Calculated properties

At the r2SCAN+rVV10 level, TiTe3 (#11) (non-spin-polarized) shows a ρ of 6.56 g/cm^3, an E_coh of 3.69 eV/atom and an electronic DOS g(E_F) of 0.338 per eV per atom. At the DFT-r2SCAN level, NiAs-type NiBi shows a ρ of 11.56 g/cm^3, a signed distance to the hull of all other phases (positive above) of 24 meV/atom, an E_coh of 3.44 eV/atom and an electronic DOS g(E_F) of 0.63 per eV per atom. According to DFT-PBEsol, AgCdAl8 (#156) has a ρ of 4.33 g/cm^3 and an electronic DOS g(E_F) of 0.38 per eV per atom. At the r2SCAN+rVV10 level, NbNiTl (#216) shows a ρ of 11.06 g/cm^3, a signed distance to the hull of all other phases (positive above) of 224 meV/atom and an E_coh of 4.60 eV/atom.